formula, case, functional, remark, average cation Bader charge in cation layer 7 (counted from the positive polar surface) [e], average cation Bader charge in cation layer 8 (counted from the positive polar surface) [e]
isolated slab with 8 metal-atom layers built from bulk ferroelectric Pca21 ZrO2 in the (011) orientation, "polar along c, added NH2⁻/H⁺ ion pairs at 1 per 38 Å² cell, anion on the positive face and cation on the negative", r2SCAN+rVV10, not checked against measurements, 2.69, 2.62